Computed values

GeSi13 [Cm], +1.6% uniaxial strain along [010]
functional: DFT (LDA)
electron effective mass: 0.27 m₀

ordered Ga0.2In0.6Al0.2N [R3m]
functional: DFT (PBEsol)
remark: doubtful: the gap is so narrow that the bands may be inverted
electron effective mass: 0.05 m₀

monoclinic GaO<sub>3</sub>Sc [C2/c, monoclinic]
functional: SCAN
electron effective mass: 0.49 m₀

Mg3Hg5S8 [R3m], at 3 GPa
functional: DFT (r2SCAN)
electron effective mass: 0.11 m₀

beta-Al2TiO5 [Cmcm]
functional: vdW-DF2
electron effective mass: 2.51 m₀

triclinic C<sub>50</sub>H<sub>48</sub>N<sub>6</sub>Se<sub>2</sub> [P-1, triclinic]
functional: rVV10
remark: doubtful
electron effective mass: 2.43 m₀

rhombohedral AtCN [R3m, rhombohedral], in the CIN lattice
functional: HSE06+D3
remark: doubtful
electron effective mass: 0.88 m₀

orthorhombic AsCs<sub>3</sub>O<sub>2</sub>S<sub>2</sub> [Imm2, orthorhombic]
functional: DFT (PBEsol)
electron effective mass: 0.42 m₀

monoclinic Pb<sub>3</sub>SSe<sub>3</sub>Zn [Cm, monoclinic]
functional: DFT (LDA)
electron effective mass: 0.39 m₀

C22H24S2 [P-1], at 1.5 GPa
functional: rVV10
electron effective mass: 4.57 m₀

orthorhombic Cd<sub>3</sub>MgSe<sub>2</sub>Te<sub>2</sub> [Cmm2, orthorhombic]
functional: DFT (r2SCAN)
electron effective mass: 0.13 m₀

hexagonal F<sub>3</sub>Lu [P6<sub>3</sub>/mmc, hexagonal]
functional: WC
electron effective mass: 0.44 m₀

trigonal GaN<sub>2</sub>Sc [P-3m1, trigonal]
functional: rev-vdW-DF2
electron effective mass: 0.23 m₀

C6H10F6N2Si [P2/c], at 2 GPa
functional: r²SCAN+rVV10
electron effective mass: 1.93 m₀

trigonal O<sub>2</sub>SYb<sub>2</sub> [P-3m1, trigonal], at 3 GPa
functional: DFT (r2SCAN)
electron effective mass: 0.65 m₀

trigonal BaO<sub>2</sub>Zn [P3<sub>1</sub>21, trigonal], +2% [0001] uniaxial strain, lateral dimensions fixed
functional: DFT (PBEsol)
electron effective mass: 0.37 m₀

orthorhombic NiO<sub>2</sub>Zn [Pmmm, orthorhombic]
functional: LDA+U
electron effective mass: 0.25 m₀

RaAg2SiS4 [I222]
functional: DFT (r2SCAN)
electron effective mass: 0.28 m₀

orthorhombic CN [Pnnm, orthorhombic], at 16 GPa
functional: hybrid DFT (HSE06)
remark: doubtful: the k-points may have missed a band edge, or a crossing of bands
electron effective mass: 1.03 m₀

octafluoronaphthalene (C<sub>10</sub>F<sub>8</sub>), +0.8% axial strain in the [010] direction
functional: rev-vdW-DF2
remark: doubtful
electron effective mass: 6.79 m₀

tetragonal AlIn<sub>2</sub>N<sub>4</sub>Y [P4/mmm, tetragonal]
functional: DFT (r2SCAN)
electron effective mass: 0.10 m₀

trigonal AsBaO<sub>6</sub>Sb [P-31m, trigonal]
functional: DFT (r2SCAN)
electron effective mass: 0.57 m₀

monoclinic InIrS<sub>4</sub> [P2/m, monoclinic]
functional: DFT (r2SCAN)
electron effective mass: 0.41 m₀

Ba5Bi2O2 [P4/mmm]
functional: DFT (r2SCAN)
electron effective mass: 0.22 m₀